DFT results

Calculations on Se vacancy in Y4TiO4Se4 [C2/m] (site 4i at 0.12 0 0.63, in the growth that favours it most) with r2SCAN with HSE06 band edges (remark: further charges may be stable; By its imaginary polar vibration the perfect crystal would distort at 0 K, and these numbers are for the undistorted form) yield a formation energy with Fermi level in mid gap of -0.42 eV.

Calculations on a niobium-on-titanium substitution in SnTiO₃ [P2₁/m] with r2SCAN+rVV10 with HSE06 band edges yield a zero phonon line (hole capture at charge 0) of 2.20 eV, a relaxation energy (hole capture at charge 0) of 0.82 eV, a mean phonon energy (hole capture at charge 0) of 70 meV, a lower bound on the Huang Rhys factor (hole capture at charge 0) of 11.8, a classical barrier to nonradiative capture (hole capture at charge 0) of 0.58 eV and an emission peak if radiative (hole capture at charge 0) of 1.38 eV.

Calculations on a complex of a germanium-site vacancy and a silicon-on-germanium substitution in rutile germanium dioxide with DFT (r2SCAN) (remark: Si_Ge–v_Ge(+2) can rearrange into a lower defect; the host may rearrange around Si_Ge–v_Ge(0); Si_Ge–v_Ge can rearrange into a lower defect) yield a transition level above valence band (+2/0) of -0.48 eV.

With DFT (r2SCAN), we obtain for Heusler InCu₂Sc(111) [Fm3̄m] (terminated by a half layer of Cu over In) a work function of 4.13 eV.

With hybrid DFT (HSE06), we obtain for a vacancy of O next to a vacancy of O in α-SnO [P4/nmm] a binding energy (positive if they attract) (v_O(0) + v_O(+2) → v_O–v_O(+2)) of 0.53 eV and a binding energy (positive if they attract) (v_O(0) + v_O(0) → v_O–v_O(0)) of 0.57 eV.

With DFT (r2SCAN), we obtain for the (110) surface of PuSn3 [Pm-3m] (ending in half a plane of PuSn over 2 Sn) a tensile surface stress averaged over directions of 1.0 N/m.

Calculations on a lithium-on-magnesium substitution in ordered Mg₀.₂Cd₀.₈S [I4̄] (defect formation energy minimized over growth conditions) with r2SCAN+rVV10 with HSE06 band edges yield a formation energy with Fermi level at valence band top (charge +1) of 0.84 eV, a formation energy with Fermi level at valence band top (charge 0) of 1.21 eV and a formation energy with Fermi level at valence band top (charge -1) of 1.66 eV.

With DFT (r2SCAN), we obtain for a neutral europium-site vacancy in Hg₃Eu [P6₃/mmc] (Eu-rich regime) a unrelaxed formation energy of 2.34 eV and a change of net moment of 7.3 μB.

With r2SCAN with HSE06 band edges, we obtain for a sulfur-on-arsenic substitution in MgAs₂ [I4₁22] a transition level above valence band (+1/0) of 1.17 eV, a transition level below conduction band (+1/0) of 0.31 eV, a transition level above valence band (0/-1) of 1.27 eV and a transition level below conduction band (0/-1) of 0.22 eV.

With r2SCAN+rVV10, we obtain for a random solid solution of HfₓZr₁₋ₓS₃ (x = 0.9) [P2₁/m] a mean nearest neighbour distances (Hf–S) of 2.62 Å and a mean nearest neighbour distances (Zr–S) of 2.64 Å.

Calculations on a dilute Al impurity in Zn₇Nb₆ [R3̄m] with DFT (r2SCAN) (remark: it replaces Zn) yield a heat of solution at saturation of -0.10 eV and a change of volume of 1.0 Å³ per solute atom.

With r2SCAN+rVV10, we obtain for the (102) surface of HgCd3Te4 [I-42m] (ending in HgCd3Te4 over HgCd3Te4) an outer atoms move out from slab middle (Te) of 0.24 Å, an outer atoms move out from slab middle (Cd) of -0.61 Å and an outer atoms move out from slab middle (Hg) of -0.61 Å.